Simulation summary

r2SCAN+rVV10 predicts that a (111)-oriented cubic Zn2Ni6C surface [Fm-3m] (12.5 Å film) has an electron work function of 5.3 eV.
HSE06 gives a (110)-oriented tetragonal CuW4Ta5 surface [P4/mmm] (6.8 Å film) an electron work function of 4.9 eV.
r2SCAN gives a (10-10)-oriented hexagonal FeNb6As2 surface [P-62m] (12.2 Å film) an electron work function of 4.1 eV.
r2SCAN predicts that a (001)-oriented orthorhombic AuRa2O3 surface [Immm] (13.4 Å film) has an electron work function of 1.3 eV.
r2SCAN predicts that a film with its surfaces parallel to the (10-10) planes of Y3PSe2 (about 14 Å thick ({211} on the underlying cubic axes), with La for the outermost Y) has an electron work function of 2.7 eV.
HSE06+D3(BJ) predicts that a sheet of OsOF3 [Cmcm] (2 layers) has an electron work function of 8.3 eV.
HSE06 gives a (010)-oriented orthorhombic Al5NiRh6 surface [Cmmm] (12.6 Å film) (remark: doubtful) an electron work function of 4.7 eV.
r2SCAN predicts that the (11-20) surface of Ag2Cu4Al [R3m] (4.1 Å film) has an electron work function of 4.5 eV.
r2SCAN+rVV10 gives a (100)-oriented tetragonal Ga3NiSr surface [I4mm] (4.3 Å film) an electron work function of 3.4 eV.
HSE06 gives the (100) surface of CaAu2In2 [I4/mmm] (6.5 Å film) an electron work function of 3.7 eV.
vdW-DF-C09 predicts that a (100)-oriented tetragonal Al2ZrSi surface [I4/mmm] (9.6 Å film) has an electron work function of 4.3 eV.
PBEsol gives a (010)-oriented orthorhombic AuPdCs2O4 surface [Amm2] (10.4 Å film) an electron work function of 3.6 eV.
SOGGA gives a (11-20) film of RbTeF6 (about 8 Å thick (on the ordered crystal's own axes), with Cl for the outermost F) an electron work function of 6.7 eV.
vdW-DF3-opt1 gives the (100) surface of YCo2BGe [I4mm] (5.6 Å film) an electron work function of 4.3 eV.
HSE06 predicts that a (100)-oriented tetragonal Zn3Pt surface [I4/mmm] (9.5 Å film) has an electron work function of 4.4 eV.
HSE06 gives a (110)-oriented tetragonal Ag2Au3 surface [P4/m] (18.0 Å film) an electron work function of 4.4 eV.
SG4 gives a (111)-oriented cubic In2Sc6O surface [Fm-3m] (20.5 Å film) an electron work function of 3.8 eV.
r2SCAN predicts that a (100)-oriented monoclinic Ga4Zn2Ag5 surface [C2/m] (9.2 Å film) has an electron work function of 4.5 eV.
r2SCAN+SOC predicts that a (100)-oriented tetragonal Pt2BaAs2 surface [I4/mmm] (8.9 Å film) has an electron work function of 3.9 eV.
r2SCAN+D3(BJ) predicts that the (100) surface of IrPd2Zn5 [I4/mmm] (7.8 Å film) has an electron work function of 4.5 eV.
r2SCAN predicts that the (110) surface of AgCu9 [P4/mmm] (5.5 Å film) has an electron work function of 4.6 eV.
LDA predicts that a film with its surfaces parallel to the (110) planes of PdPtZrSc (about 9 Å thick, with Ag for the outermost Pd) has an electron work function of 3.5 eV.
HSE06 gives a film with its surfaces parallel to the (100) planes of AuY (about 11 Å thick, with Pd for the outermost Au) an electron work function of 3.4 eV.
rev-vdW-DF2 gives a (11-20)-oriented trigonal ordered Hf0.5Ti0.5As0.5P0.5 surface [P-3m1] (3.6 Å film) an electron work function of 4.9 eV.
vdW-DF3-opt1 predicts that a (10-11) film of Ta2W3Mo2 (about 11 Å thick (on the ordered crystal's own axes)) has an electron work function of 4.1 eV.
optPBE-vdW predicts that the (110) surface of HfNi2Te3 [C2/m] (11.2 Å film) has an electron work function of 4.8 eV.
r2SCAN+SOC gives a (010)-oriented orthorhombic AlGa2Ru3 surface [Cmmm] (6.3 Å film) an electron work function of 4.6 eV.
HSE06 predicts that a (101)-oriented tetragonal GaCoZr4 surface [P4/mcc] (8.3 Å film) has an electron work function of 3.6 eV.
TM gives the (110) surface of TaMo8 [I4/mmm] (13.3 Å film) an electron work function of 4.6 eV.
HSE06 gives a (100)-oriented tetragonal PtFe2Ta surface [I-4m2] (7.4 Å film) (remark: doubtful) an electron work function of 4.5 eV.
HISS gives a (11-20)-oriented hexagonal ZnBa surface [P63/mmc] (11.5 Å film) an electron work function of 2.6 eV.
vdW-DF2 gives a (110)-oriented tetragonal Al5Ni2PtCo2 surface [P4/mmm] (6.0 Å film) an electron work function of 5.0 eV.